gas-phase dissociative ionization e⁻ + Ir(MeCp)(cod) → Ir(MeCp)⁺ + cod + 2 e⁻, cod: 1,5-cyclooctadiene by B2GP-PLYP-D3(BJ)//ωB97X-D3(BJ) (remark: not checked against measurements) -> thermochemical threshold energy at 0 K 11.84 eV
non-crystalline HfO₂ with 6.7 surface OH groups per square nanometer, reaction O-H* + SiMe3(OMe) → O-SiMe3* + MeOH (SiMe3(OMe) = methoxytrimethylsilane), 1.19 nm² periodic slab model by rev-vdW-DF2//r2SCAN+rVV10 (remark: not checked against measurements; one patch of a glass that a learned potential made) -> reaction energy (from the separated reactants to the adsorbed products) -0.88 eV, reaction energy (from the separated reactants to the separated products) -0.24 eV, desorption energy of the gaseous product 0.63 eV
amorphous InGaZnO₄ with a low mass density of 5.24 g cm⁻³, O atom (bonded to 1 In, 1 Ga and 2 Zn at 1.87 to 2.19 Å), non-defective cell, melt-quench realization 2 by HSE06 on r2SCAN geometries (remark: such values missed their lab check; a learned potential made the glass) -> quadrupole coupling C_Q of ¹⁷O -2.40 MHz
O_Se in free-standing monolayer 1T-SnSe₂ by r2SCAN+rVV10 (remark: not checked against measurements) -> formation energy when neutral (from O2 gas and solid Se) -1.42 eV
hydrogen-terminated silicon (100) (2×1, one hydrogen per dimer atom) compared to amorphous SiO₂ with 4.1 OH groups per square nanometer, initial uptake of (2,4-dimethylpentadienyl)(ethylcyclopentadienyl)ruthenium with no inhibitor, precursor pressure at the surface 10 Pa by transition-state theory on r2SCAN+rVV10 (no better than guessing on published processes) (remark: this method missed its lab check on sticking probabilities; first steps on ideal surfaces, not a film's selectivity; one patch of a glass that a learned potential made; the limits are for a further step that takes 1 s or no time; the slab has a lower form; this approach missed its lab check on selectivity; uptake on SiO2 is rough) -> lower limit of log10 of the uptake rate on H-terminated Si over that on SiO2 (150 °C) -16.9, upper limit of log10 of the uptake rate on H-terminated Si over that on SiO2 (150 °C) -9.2
the bcc Mo(110) / 4 atomic planes of rock-salt TiN(001) / bcc Mo(110) junction, listed from the bottom up, matched at 7:5:7 surface cells, strained by up to 2.6%, each crystal's close-packed rows turned from the last one's by 9° then 9° by r2SCAN + Landauer transport (remark: this method missed its lab check on sharp joins of pure metals; an idealized interface) -> specific resistance 1.72 fΩ m², mean electron reflection probability 67.6 %, Landauer conductance per area 0.3936 ×10¹⁵ S/m²
MgO (space group Fm3̄m), Sc replacing Mg by r2SCAN -> distance from the Sc atom to its nearest neighbour, O (charge +1) 2.11 Å, displacement of the Sc atom from the lattice site (charge +1) 0.01 Å
β-Si3N4(0001) with 6.0 NH2 and 6.0 NH per nm², etch step (*N)2(*NH)SiF + H2O(g) + H2O(g) → (*N)2SiF(OH)···*NH2 + H2O(g) (H2O adding across the Si-N back bond (to *NH), with a second H2O as the proton's relay), 1.50 nm² cell by HSE06-D3(BJ)//r2SCAN+rVV10 (remark: not checked against measurements) -> co-adsorption energy of both molecules before reaction (negative if bound) -0.92 eV, reaction energy (from the separated reactants to the separated products) 0.65 eV, reaction energy (from the separated reactants to the adsorbed products, before desorption) 0.20 eV, desorption energy of the gaseous product 0.45 eV
SiO₂-on-Si₃N₄ structure, N vacancy (charge -2; spin moment 1 μB; 4.6 Å into the amorphous Si3N4 from the interface; nearest its centre are Si at 1.3 Å, Si at 2.0 Å and N at 2.5 Å) in a stack by PBEsol on HSE06 geometries (remark: atoms' shifts narrowly missed their lab check; one small model of the interface; atoms move off their sites) -> initial-state Si 2p binding-energy shift caused by the defect (one atom 3.3 Å from the defect's centre, the lower in value of 2 sorts there) -1.38 eV, initial-state Si 2p binding-energy shift caused by the defect (one atom 3.3 Å from the defect's centre, the higher in value of 2 sorts there) -0.93 eV, initial-state N 1s binding-energy shift caused by the defect (one atom 3.3 Å from the defect's centre, the lower in value of 2 sorts there) -2.18 eV, initial-state N 1s binding-energy shift caused by the defect (one atom 3.3 Å from the defect's centre, the higher in value of 2 sorts there) -1.56 eV, initial-state Si 2p binding-energy shift caused by the defect (one atom 3.4 Å from the defect's centre) -2.17 eV
OH/H-terminated Ge(100)-(2×1) (one of each per dimer, all OH on the same side of the dimer row), band of the rock of CH2 bonded to C and N (mixed with the rock of CH3 bonded to C; the lower in wavenumber of 2 such; 2 modes per cell) at the reacting site after the step O-H* + Hf(NEtMe)4 → O-Hf(NEtMe)3* + HNEtMe, slab model with a cell area of 1.3 nm² by r2SCAN+rVV10 (remark: the product may have lower forms) -> harmonic wavenumber of the band's lowest mode 794 cm-1, harmonic wavenumber of the band's highest mode 804 cm-1
one K atom on free-standing monolayer InSe with one Se vacancy in the upper face, at the transition state for passing through by r2SCAN+rVV10 -> deformation energy of the sheet 3.38 eV
TiSi₂ (space group Fddd), Rh diffusion by exchange with a vacancy, substituting for Ti, as a complex with a vacant Ti site, axes ordered a < b < c by PBEsol on r2SCAN geometries (remark: not checked against measurements; an upper bound; activation energies built on it missed their lab check) -> migration barrier (along [1-10]) 4.13 eV, upper bound on the migration barrier (within the (001) plane) 4.57 eV, upper bound on the migration barrier (in all three dimensions) 4.57 eV, top of the highest hop in which the guest moves (above the lowest guest-vacancy pair) 4.00 eV